LAK on r2SCAN geometries run on hexagonal SiC (4H, P6₃mc) with 3.0×10²¹ Pb atoms/cm³ occupying 6.25% of the C positions, periodic array of neutral dopants, site beside 4 Si (hexagonal), at the undoped r2SCAN lattice, site symmetry 3m, no spin-orbit coupling (remark: not checked against measurements; the structure may be peculiar to so small a cell; another form is close in energy, and other methods may prefer it; the doped cell is a semimetal) finished: calculated centre of gravity of the lowest impurity band in the gap above the valence-band edge = 0.08 eV, calculated bottom of the lowest impurity band in the gap, above the valence band edge = -0.38 eV, calculated upper band edge of the lowest dopant band within the bandgap, referenced to the VBM = 0.44 eV, occupancy of the lowest-energy impurity band lying in the gap = 100 %, localisation on the Pb atom of the lowest in-gap impurity band = 15 %, projection onto Pb's neighbours of the lowest-lying in-gap impurity band = 26 %